First-principles data

Co3MnGe2 (10-13) (P-3m1, No. 164) was studied in r²SCAN, where its WF equals 4.6 eV.

Within r²SCAN, Sr8Cu3In4N5 (Immm) is found to have a heat of formation of -0.6 eV/atom.

Within r²SCAN, Cr2V2C3 (Cmcm, No. 63) is found to have a shear elastic modulus of 155 GPa and a Young's modulus of 382 GPa.

Within the RPA on the bulk modulus (on r2SCAN's orbitals), GaInZnO4 (R3m, No. 160) is found to have a random phase approximation (RPA) bulk modulus B of 198.6 GPa.

Hf4BN2 (Imma, No. 74) was studied in r²SCAN, where its mass per unit volume equals 12.78 g/cm3, its signed distance to the hull of all other phases (positive above) equals 51 meV/atom, its cohesive energy per atom equals 7.23 eV/atom and its total DOS at the Fermi energy equals 0.31 per eV per atom.

Ti4Cr2Ba2O13 (C2/m, No. 12) was studied in r2SCAN+U, where its heat of formation equals -3.1 eV/atom.

Zn2CdMgSe4 (102) (I-42m, No. 121) was studied in r²SCAN, where its valence band maximum below the vacuum level equals 6.1 eV.

The (10-11) surface of CoNi (P-6m2) was studied in r²SCAN, where its surface energy per unit area equals 2.5 J/m^2.

GaNiZr (P-62c, No. 190) (temperature: 300) was studied in r²SCAN (remark: without scattering by electrons; metallic, and in good metals electrons carry most of the heat; the lattice part leaves out scattering by electrons, so may be too high), where its largest principal value of the r2SCAN BTE lattice thermal conductivity tensor at 300 K equals 5.56 W/m-K, its isotope-pure κph at T = 300 K, averaged over directions (BTE, r2SCAN) equals 5.32 W/m-K, its lattice thermal conductivity κa at 300 K from r2SCAN BTE calculations equals 4.96 W/m-K, its lattice thermal conductivity along the b axis at 300 K (BTE, r2SCAN) equals 4.96 W/m-K and its c-axis lattice thermal conductivity at 300 K from the Boltzmann transport equation with r2SCAN equals 5.56 W/m-K.

Within r²SCAN, Ir7Dy3B2 (R-3m, No. 166) is found to have a shear elastic modulus of 85 GPa and a Young's modulus of 227 GPa.

Within r²SCAN, NiZrGe (Pnma, No. 62) is found to have an average volume per atom of 16 A^3/atom.

Tc2WSi (Fm-3m, No. 225) was studied in r2SCAN+DMFT at 600 K with a fixed double counting, paramagnetic, where its DMFT spectral gap in the paramagnetic state equals 0.0 eV, its DMFT mass enhancement 1/Z equals 1.08, its coefficient of the T-linear electronic heat capacity per formula unit in DMFT equals 2.7 mJ/(mol K²) and its DMFT local moment μ_loc (instantaneous) equals 1.596 μ_B.

Within HSE06, WLi3O4 (P2/c, No. 13) is found to have a calculated Eg of 1.1 eV.

omega-phase Zr (11-22) was studied in r²SCAN, where its WF equals 3.7 eV. Measurements on Zr (phase not stated) find a work function of 4.1 eV (polycrystal, Richardson value with fitted prefactor, thermionic emission).

The (100) surface of CdSnSb2 (I-42d) was studied in r2SCAN+rVV10, where its surface energy per unit area equals 0.6 J/m^2.

The (021) surface of TlSeS (C2) was studied in r2SCAN+rVV10, where its surface energy per unit area equals 0.3 J/m^2.

Al6Mn (221) (Cmcm, No. 63) was studied in r²SCAN, where its WF equals 4.2 eV.

Within HSE06, theta-Al2O3 is found to have a calculated direct gap Eg^dir of 6.92 eV. Experiment gives Al2O3 (α, corundum, R-3c) a band gap of 8.75 eV.

PbCoMn2 (112) (Imm2, No. 44) was studied in r²SCAN, where its surface energy per unit area equals 0.7 J/m^2.

Within r2SCAN+rVV10, GaCdAgTe3 (Cm, No. 8) is found to have a mass per unit volume of 5.88 g/cm3, a signed distance to the hull of all other phases (positive above) of 22 meV/atom and a cohesive energy per atom of 2.86 eV/atom.

Within r2SCAN+U, V4SrO9 (P4/n, No. 85) is found to have a shear elastic modulus of 40 GPa and a Young's modulus of 96 GPa.

CdCsAs (P4/nmm, No. 129) was studied in r2SCAN+rVV10, where its heat of formation equals -0.6 eV/atom.

MnPt (P4/mmm) was studied in r²SCAN, where its maximum local magnetic moment equals 4.04 μ_B, its Js equals 0.00 T, its unsigned degree of spin polarisation at EF equals 0.00 % and its ferromagnetic stabilization energy relative to the lowest competing magnetic order equals -185 meV per magnetic atom. In experiments on MnPt (P4/mmm), the ordered moment is 4.3 μB (tetragonal, for Mn, 290 K).

GaHf2 (111) (I4/mcm, No. 140) was studied in r²SCAN, where its WF equals 4.0 eV.